DFT results

DFT (PBEsol) predicts that the Ca-Ce-Sn compound Ca3Ce3Sn2 (space group No. 47) has an E_f of -0.28 eV atom⁻¹. DFT (r2SCAN) predicts that NbZr2W3N6 (space group P3m1) has a N(E) within ~0.4 eV of EF of 0.453 states/eV per atom. SevenNet-l3i5 (machine-learned potential) predicts that the cobalt nickel silicide Co2Ni3Si10 (space group No. 71) (-3% uniaxial deformation along [100]) has an atomic volume of 13.0 Å³ per atom. DFT (PBE) gives SnGe3Si8 (space group No. 156) (biaxially strained by -1.2% in the (0001) plane) a theoretical bandgap of 0.00 eV. DFT (PBEsol) predicts that the tantalum arsenide TaAs (space group No. 109) (at the lattice parameters of TaP) has an elastic stiffness c44 of 108.2 GPa, an isotropic Poisson ratio (VRH) of 0.316, a longitudinal wave velocity of the polycrystalline aggregate of 5.730 km s⁻¹, a transverse wave speed cT in a polycrystalline solid of 2.975 km s⁻¹ and a Debye characteristic temperature from elastic data of 397.9 K. DFT (PBE) predicts that K4I3Cl (space group No. 221) has an elastic stiffness c44 of 4.16 GPa, an isotropic Poisson ratio (VRH) of 0.273, a longitudinal wave velocity of the polycrystalline aggregate of 2.702 km s⁻¹, a transverse wave speed cT in a polycrystalline solid of 1.510 km s⁻¹ and a Debye characteristic temperature from elastic data of 142.8 K. optB88-vdW predicts that B2 RuTi has a N(E) within ~0.2 eV of EF of 0.268 states/eV per atom, a mean Fermi velocity ⟨vF⟩ of 6.983 10⁵ m/s, a Hill-averaged shear modulus GH of 106.9 GPa, a VRH Young's modulus of 276.2 GPa, an elastic stiffness c11 of 419.1 GPa and an elastic stiffness c12 of 122.3 GPa. DFT (PBEsol) predicts that the tantalum vanadium oxide Ta3VO10 (space group No. 6) (remark: doubtful: it includes the strain energy of another functional's geometry) has an E_f of -2.76 eV atom⁻¹. DFT (PBEsol) predicts that the lithium tantalum cobalt oxide Li4TaCo3O8 (space group No. 166) has a crystal density of 5.937 g cm⁻³, a mean nearest-neighbour (NN) spacing of 2.026 Å, an a-axis length of 5.824 Å, a unit-cell parameter c of 14.67 Å and an average Ta-site bond length (6 nearest neighbors) of 2.007 Å. DFT (PBEsol) gives the manganese zinc fluoride Mn3ZnF8 (space group No. 111) (+1.2% uniaxial deformation along [001]) an average strain perpendicular to the loading direction of -0.372 %. DFT (r2SCAN) gives the Nb-Cd-Bi compound Nb2Cd3Bi4 (space group No. 215) an E_f of 0.44 eV atom⁻¹. DFT (PBEsol) gives Bi2Sr4PN (space group No. 38) an E_f of -0.86 eV atom⁻¹.